Simulation summary

With r²SCAN+rVV10, we obtain for monoclinic CsGeClF$_2$ (P2$_1$/m) a cell volume per atom of 25 Å^3/atom.
With r²SCAN+rVV10, we obtain for monoclinic CsAg$_3$ZrTe$_4$ (P2$_1$/m) an energy above hull (E$_{hull}$) of 16 meV atom⁻¹, a cohesive energy E$_c$ of 3.58 eV/atom, a crystal density of 5.90 g/cm³ and a formation enthalpy with spin-orbit coupling of -0.652 eV/atom.
With r2SCAN meta-GGA, we obtain for monoclinic Ti$_4$Ta$_2$Al$_3$C$_3$ (C2/c) a nearest-neighbour bond length d(Ti–C) of 2.11 Å, a nearest-neighbour bond length d(Ta–C) of 2.13 Å and a nearest-neighbour bond length d(Ti–Al) of 2.85 Å.
Calculations on monoclinic Ca$_2$PdRuO$_6$ (C2/m) with r2SCAN meta-GGA yield a magnitude of e²qQ/h at the Ru site of 29.6 MHz and a highest NQR transition frequency for Ru of 7.92 MHz.
With r2SCAN meta-GGA, we obtain for tetragonal Ta$_2$FeRu$_5$B$_2$ (P4/mbm) a N_5d(E$_F$) of Ta in states/(eV·Ta atom) of 0.43, a N_3d(E$_F$) of Fe in states/(eV·Fe atom) of 0.30, a N_4d(E$_F$) of Ru in states/(eV·Ru atom) of 0.35 and a N_2p(E$_F$) of B in states/(eV·B atom) of 0.072.
Calculations on rhombohedral Li$_2$MgHg$_4$Cd (R$\bar{3}$m) with r2SCAN meta-GGA yield an interband ε$_2$ at 3 eV of 3.4 and an interband ε$_2$ at 5 eV of 2.2.
With r²SCAN+rVV10, we obtain for monoclinic C$_7$H$_4$AgNO$_2$S$_2$ (P2$_1$/c) a formation enthalpy of -0.1 eV/atom.
With r²SCAN shifted to the HSE06 gap + SOC, we obtain for trigonal La$_2$SiAt$_2$ (P$\bar{3}$m1) a refractive index in the long-wavelength limit of 3.59, an optical permittivity ε$_{opt}$ of 12.9, a 589 nm refractive index of 2.37, a birefringence in the long-wavelength limit of 0.848, a 589 nm birefringence of 0.900 and a direct absorption edge (α = 1 μm⁻¹) of 0.62 eV.
Calculations on cubic MnCoIrAl (F$\bar{4}$3m) with r2SCAN meta-GGA yield a magnetic moment per atom of 0.0 Bohr magnetons per atom.
With r2SCAN meta-GGA, we obtain for orthorhombic Ta$_6$W$_5$Mo (Immm) an unscreened Drude plasma frequency ħω_p of 7.54 eV, a minimum Drude plasma frequency over polarization directions of 7.36 eV, a LSPR quality factor −ε′/ε″ (λ = 633 nm) of 0.21, a total solar absorptance of an opaque surface of 35 %, a T$_{lum}$ (film thickness 10 nm) of 28 % and a hyperbolic spectral bandwidth Δ(ħω) of 0.00 eV.
With r²SCAN+U, we obtain for Ba4YCo3O12 (Cm) a J$_s$ of 0.17 T.
Calculations on monoclinic Sc$_4$CoPt (C2/c) with r2SCAN meta-GGA yield a N_3d(E$_F$) of Sc in states/(eV·Sc atom) of 0.86, a N_3d(E$_F$) of Co in states/(eV·Co atom) of 0.31 and a N_5d(E$_F$) of Pt in states/(eV·Pt atom) of 0.13.
Calculations on orthorhombic Mg$_3$Ga$_2$Al$_2$ (Immm) with r2SCAN meta-GGA yield a n(Ga 4s) per atom summed over filled states of 1.4, a mean energy of the filled gallium 4s states measured from the Fermi level of -6.17 eV, a n(Ga 4p) per atom summed over filled states of 2.8, a mean energy of the filled gallium 4p states measured from the Fermi level of -3.20 eV, a n(Al 3p) per atom summed over filled states of 2.5 and a mean energy of the filled aluminum 3p states measured from the Fermi level of -3.68 eV.
With r2SCAN meta-GGA, we obtain for tetragonal MgTi$_2$Ir$_2$ (P4/mbm) a volume-normalized absorption cross section of a small nanosphere in water (400–700 nm) of 11 μm²/μm³ and a volume-normalized absorption cross section of a small nanosphere in water (700–1350 nm) of 5.6 μm²/μm³.
Calculations on tetragonal Y$_2$Au$_2$Sn (P4/mbm) with r2SCAN meta-GGA yield a N_4d(E$_F$) of Y in states/(eV·Y atom) of 0.48, a N_5d(E$_F$) of Au in states/(eV·Au atom) of 0.041, a N_5s(E$_F$) of Sn in states/(eV·Sn atom) of 0.028 and a N_5p(E$_F$) of Sn in states/(eV·Sn atom) of 0.28.
Calculations on triclinic CuC$_3$NH$_4$I (P$\bar{1}$) with GW (G₀W₀@r²SCAN) yield a quasiparticle residue at the top of the valence band of 0.69 and a renormalisation factor Z at the conduction-band minimum of 0.74.